compound	system	theory	remark	mixing enthalpy ΔH$_{mix}$ with respect to WS$_{2}$ and WSe$_{2}$ in the same 2D structure [meV atom⁻¹]
W$_{3}$Se$_{4}$S$_{2}$	nanosheet	GFN1-xTB (tight binding)	doubtful: the cell and its end members may not have kept one structure	-7.742